First-principles data

TiWO₅ (I4mm) was studied in GGA-PBE, where its calculated bandgap equals 0.7 eV.
LaYPt₄Si₄ (P4mm) was studied in r²SCAN, where its calculated bandgap equals 0.0 eV.